## Ir(acac)(CO)2 adsorbed on Ir(211) precovered with 7.7 CO per nm², 1.82 nm² cell, acac: acetylacetonate
rev-vdW-DF2 results
remark: an adsorbed state may be short-lived; it may split as it lands
maximum Ir–C bond distance in the adsorbate: 2.11 Å